Calculated properties

r²SCAN predicts that a Si dangling bond (backed by three Si) with B in place of the Si near the interface of HfO2 on Si(001) (0.7 Å into the Si from interface 2, the lower (001) face of Si against HfO2) (remark: one site in one model; the same calculation in HSE06 missed its lab check) has an ε(0/-1) − E_VBM, Si of 0.51 eV. r2SCAN on HSE06 geometries predicts that iridium at an interstitial site (Irᵢ) in α-Al₂O₃ (charge 0, spin 1/2, about C1 symmetry, nucleus: Al with 5 O at 1.80 to 2.02 Å, 2.4 Å from the atom with the most spin) (remark: this charge is never the stable one) has a ∫(ρ↑ − ρ↓) dV over the atom's Voronoi cell of -0.010 electrons. PBEsol on HSE06 geometries gives a Si dangling bond (backed by three Si, a centre of the Pb family) (charge -1; 0.6 Å into the Si0.75Ge0.25 from the interface; nearest its centre are Si at 0.0 Å, Si at 2.3 Å and Si at 2.4 Å) in a stack of SiO2 on Si0.75Ge0.25(110) strained to Si (remark: atoms' shifts narrowly missed their lab check; one small model of the interface) a defect-induced Si 2p BE shift without final-state effects (one atom 3.8 Å from the defect center, lower signed value of the 2 site types there) of -0.39 eV, a defect-induced Si 2p BE shift without final-state effects (mean of 2 atoms 3.8 Å from the defect center, higher signed value of the 2 site types there) of -0.33 eV, a defect-induced O 1s BE shift in the initial-state approximation (one atom, 3.9 Å from the defect center) of -0.33 eV, a defect-induced O 1s BE shift in the initial-state approximation (one atom, 4.0 Å from the defect center) of -0.35 eV, a mean defect-induced chemical shift of the silicon 2p binding energy (initial state, 2 atoms at 4.1 Å from the defect centre) of -0.37 eV and a defect-induced Si 2p BE shift in the initial-state approximation (one atom, 4.2 Å from the defect center) of -0.39 eV. PBEsol ΔSCF on r2SCAN+rVV10 geometries gives a surface Ti atom (bonded to 5 N, and to F of the adsorbate; 0.1 Å below the adsorbate-free surface's top heavy atom) beside intact adsorbed CF3 on bare (100) face of TiN (coverage 0.86 per nm²) (remark: its lab check passed, but had no case like this; its calibration, in a metal, may not carry over) a Ti 2p3/2 core-level binding energy (CLBE, Fermi-level reference, aligned to one measured peak) of 454.97 eV. HSE gives substitutional gold on the germanium site (AuGe) in rutile GeO₂ in P4₂/mnm, #136 (in its lowest form at each charge) (remark: the supercell may bias an open shell's anisotropy; not checked against measurements) a Fermi level above E_V at which the stable charge state changes between 0 and -1, for a hydrostatic volume change of -1.5% of 2.754 eV, a Fermi level above E_V at which the stable charge state changes between 0 and -1, for a hydrostatic volume change of +1.5% of 2.655 eV, an ε(0/-1) − E_VBM at -2% biaxial (001) strain of 2.688 eV, an ε(0/-1) − E_VBM at +2% biaxial (001) strain of 2.754 eV, an ε(0/-1) − E_VBM under [100] uniaxial stress at -1% strain of 2.706 eV and an ε(0/-1) − E_VBM under [100] uniaxial stress at +1% strain of 2.714 eV. HSE predicts that substitutional cadmium on the hafnium site (CdHf) in tetragonal HfO₂ (remark: the host's gap may be too narrow) has a (0/2−) CTL above the VBM of 1.57 eV and a (0/2−) CTL below the CBM of 4.77 eV. r²SCAN gives GaN (P63mc) with Ca on 6.25% of the Ga sites (2.7×10²¹ cm⁻³) (periodic array of neutral dopants, at the undoped r2SCAN lattice, no spin-orbit coupling) (remark: not checked against measurements; the valence band edge is ill-defined) a computed mean energy of the in-gap dopant band (minority spin, VBM = 0) of 0.29 eV, a computed lowest energy of the in-gap impurity band in the minority-spin channel with respect to the valence band edge of 0.04 eV, a computed energy from the top of the valence band to the top of the minority-spin impurity band within the bandgap of 0.47 eV, a band filling of the minority-spin impurity states in the gap of 50 %, a percentage calcium character of the dopant-induced in-gap band in the minority spin channel of 11 % and a combined contribution of the sites adjacent to the Ca dopant to the spin-minority defect band in the gap of 69 %. G0W0 from r2SCAN + r2SCAN+rVV10 relaxation energies predicts that substitutional strontium on the molybdenum site (SrMo) in 2H-MoSe₂ (remark: not converged with the cell's size; not checked against measurements) has an acceptor ionization energy (0/−) of 0.11 eV. ωB97M-V//ωB97X-D3(BJ) gives gas-phase DEA to TiCl₄(py) forming TiCl₃(py)⁻ + Cl (py: pyridine) (remark: not checked against measurements) a minimum energy thermochemically required for the reaction at 0 K of 1.27 eV. r2SCAN+rVV10 predicts that polar orthorhombic (Pca21) ZrO2 with Ga on 6.25% of the cation sites and compensating vacancies on 1.56% of the O sites ((111) film at +1% biaxial strain, one quasi-random Zr30Ga2O63 cell, lowest unconstrained path found for polarization reversal in 32 formula units) has a volume per cation site at the transition state of 34.18 Å^3 and a computed energy band gap (at the transition state) of 3.9 eV. r2SCAN+rVV10 predicts that the etch step *PH2 + *PH → *P + PH3(g) (PH3 forming from PH2 and a neighbouring PH; once the site has reacted with 3 HBr) on InP (110) surface, no adsorbates (1.47 nm² cell) (remark: the reference surface relaxed to a lower form; the saddle covers only a later part of the step) has a Bader charge of the reacting H atom at the transition state of 0.08 e. transition-state theory on RPBE with PBEsol's prefactor gives a lone Co ad-atom on Ir(110) (remark: the same calculation in r2SCAN+rVV10 missed its lab check on barriers) a single-path hopping rate in the most favorable direction at 25 °C of 710 s⁻¹, a single-path hopping rate in the most favorable direction at 100 °C of 57000 s⁻¹, a single-path hopping rate in the most favorable direction at 250 °C of 8.4e+06 s⁻¹ and a single-path hopping rate in the most favorable direction at 400 °C of 1.3e+08 s⁻¹. PBEsol ΔSCF on r2SCAN geometries predicts that a Hf atom (bonded to 5 O at 2.05 to 2.42 Å and 1 Ti at 3.03 Å; 3.8 Å from the defect's centre; 2.7 Å into the orthorhombic Hf0.5Zr0.5O2 from the electrode's outer plane that the polarization points away from) at F on O's site (1.4 Å outside the electrode's outer plane that the polarization points away from) in a stack of o-phase Hf₀.₅Zr₀.₅O₂ MIM stack with TiN(111) as both electrodes (remark: atoms' shifts narrowly missed their lab check; one small model of the interface; atoms move off their sites; the stack's own moments are left out; without the defect, a final state screened by an electron from the metal, up to 1 eV under the poorly screened one; a final state screened by an electron from the metal, up to 1 eV under the poorly screened one; the frozen core made Hf's shifts 21% too large in test molecules) has a Hf 4f core-level shift (CLS) referenced to the same atom in the defect-free cell of -0.22 eV, an initial-state component of the Hf 4f CLS vs. the same atom in the defect-free cell of -0.15 eV and a final-state component of the Hf 4f CLS vs. the same atom in the defect-free cell of -0.07 eV. r2SCAN+rVV10 gives the reaction B(C2H5)3(g) → B(C2H5)2* + C2H5* (dissociative adsorption; B(C2H5)2 goes to the N atom and C2H5 to the Al atom) at two bonded surface atoms (bare Al and bare N) on pristine AlN(112̄0) (1.07 nm² cell) (remark: charges from the smooth valence density) a Bader charge on the reacting N atom in the transition state of -2.40 e, a Bader charge on the reacting Al atom in the transition state of 2.40 e, a Bader charge on the reacting B atom in the transition state of 1.98 e and a Bader charge on the reacting C atom in the transition state of -0.66 e. r²SCAN gives an In atom (bonded to 5 O; 3.82 Å from the defect) at interstitial H (charge +1; as a hydroxyl; nearest metals Ga at 2.6 Å, In at 2.7 Å, In at 2.8 Å, In at 2.8 Å and Ga at 3.1 Å) in amorphous oxide of In and Ga in the atomic ratio 2:1 (remark: not checked against measurements; a learned potential made the glass; without the cell's charged background, about 0.2 eV higher per unit of positive charge; with the core hole its sign may differ) an initial-state chemical shift of the In 1s binding energy from its mean in the defect-free film of 0.59 eV and a defect-induced initial-state shift in the In 1s binding energy of the same atom of 0.07 eV. r2SCAN+rVV10 gives the band of the bend of SiH bonded to two Ge and Si (mixed with the bend of SiH bonded to three Ge; the higher in wavenumber of 2 such; one mode per cell) at the reacting site before the step H* + H* → H2(g) (at neighbouring atoms of two dimers in one row (Si-H and Si-H)) on otherwise clean Si0.25Ge0.75(001)-2×1 (2.5 nm² cell) a harm. freq. of 614 cm^-1 and an ω_harm (D in place of H) of 451 cm^-1. rev-vdW-DF2 gives Al(C₂H₅)₃ adsorbed on the I-precovered Al-terminated θ-CuAl₂(001) surface (6.2 I atoms/nm²) (1.46 nm² cell) (remark: this method missed its lab check on clean surfaces; it binds differently on the clean surface) a change in adsorption energy relative to the clean surface (positive = weaker binding) of 0.58 eV. GGA-PBEsol predicts that the band of the C-H stretch of CH3 bonded to N (the lower in wavenumber of 2 such; one mode per cell) at the reacting site after the step SiMe3(NMe2) → SiMe3* + NMe2* on bare buckled-dimer Ge(100)-p(2×2) surface (1.3 nm² cell) (remark: the product may have lower forms) has a harm. freq. of 2807 cm^-1. ωB97M-V//r2SCAN+rVV10 predicts that the ligand transfer F* + CH3COCl → Cl* + CH3COF, which hands Cl to a top Ga atom (originally bonded to 3 F and 2 O) on fluorine-passivated β-Ga₂O₃(010) with 11.6 fluorine atoms per nm² (1.37 nm² cell) (remark: r2SCAN+rVV10 missed its lab check on barriers; a lower path may exist; a more strongly bound state lies off this path; the barrier may be largely the molecule's release from another site; the ligand ends on another atom; the saddle covers only part of the step; the surface is metastable, as it has a lower form) has an overall barrier height with desorption, max(E_j − E_i) for state j after state i of 0.60 eV. r²SCAN predicts that scandium at the Σ11 (332)[11̄0] symmetric tilt boundary of body-centered cubic Mo (one solute atom per 0.93 nm²) (remark: this method missed its lab check) has a lowest segregation energy, referenced to a substitutional site in bulk Mo (negative values favour segregation) of -0.55 eV. r2SCAN+rVV10 gives the reaction Y-O + NH3 → Y-NH2 + H-O of one molecule with one Y-O bond in amorphous Y₂Si₂O₇ network (at one 2.39 Å bond picked for a low transition state, with the attacked Y bonded to 8 O, and the leaving O to 1 Si and 2 Y at angles of 92° and 112° to the bond) (remark: not checked against measurements; a learned potential made the glass; other bonds change too; the search is unsure in glasses with a metal) an energy of the pre-reaction complex relative to the gas-phase molecule and the bare glass of -0.38 eV. LAK on r2SCAN geometries predicts that an O atom (bonded to 2 In and 1 Ga; 3.50 Å from the defect) at an O vacancy holding one H (charge -1; as H on metal; the missing O was bonded to 2 In and 1 Ga; nearest metals In at 1.6 Å, Ga at 1.8 Å, In at 2.5 Å, Ga at 3.1 Å and Ga at 3.3 Å) in amorphous oxide of In and Ga in the atomic ratio 1:2 (remark: such values missed their lab check; a learned potential made the glass; metals trap two of the electrons, and in HSE06 such forms are almost never as stable as charge +1) has a ¹⁷O quadrupolar coupling constant C_Q of 4.87 MHz. r²SCAN gives a Ge-centred dangling bond with Si₂Ge back-bonds near the SiO₂/Si₀.₅Ge₀.₅(001) interface with Si₀.₅Ge₀.₅ at its own relaxed lattice constant (0.5 Å into the Si0.5Ge0.5 from interface 2, total charge -1, reaction: Ge-H + H in a bond of the channel → bare Ge + H2) (remark: one path at one site in one model; the bonds that change differ from those named; may include a change elsewhere in the stack; the same calculation in HSE06 missed its lab check) an energy of the initial state relative to the neutral dangling bond alone, H2 in the gas and an electron at the conduction edge of Si0.5Ge0.5 of 0.04 eV, an energy of the transition state relative to the neutral dangling bond alone, H2 in the gas and an electron at the conduction edge of Si0.5Ge0.5 of 1.03 eV and an energy of the final state relative to the neutral dangling bond alone, H2 in the gas and an electron at the conduction edge of Si0.5Ge0.5 of -0.36 eV. r²SCAN predicts that vanadium (V, which isn't a vacancy) on Si's site next to a vacancy of Si in 4H-SiC in P63mc (on the hexagonal site of Si and the quasi-cubic site of Si, net spin 1 μB at charge 0 and 2 μB at charge -1) (remark: the same atoms are lower as another defect; the spin is unsure; may be a broken-symmetry spin state) has an offset ΔQ of the potential energy curve minima for charge states 0 and -1 of 0.65 amu^½ Å and a ΔR_max between charge states 0 and -1 of 0.06 Å.